First-principles data

## Hg3Cd3Sb2Br6 in No. 164, temperature: 300
Boltzmann equation in PET-MAD, on a structure that the potential relaxed and DFT didn't results
off-diagonal fraction κOD/κL at 300 K (phonon Boltzmann transport, MLFF): 17 %
4-phonon scattering normalised by total scattering for heat-transporting modes at 300 K (phonon Boltzmann equation, MLFF): 14 %
phonon MFP at 50% of cumulative κL at 300 K from the Boltzmann transport equation with an MLIP: 14.4 nm

## CeThRh2Sb2 in No. 115, temperature: 300
Boltzmann equation in PET-OMat, on a structure that the potential relaxed and DFT didn't results
off-diagonal fraction κOD/κL at 300 K (phonon Boltzmann transport, MLFF): 6 %
4-phonon scattering normalised by total scattering for heat-transporting modes at 300 K (phonon Boltzmann equation, MLFF): 16 %
phonon MFP at 50% of cumulative κL at 300 K from the Boltzmann transport equation with an MLIP: 10.5 nm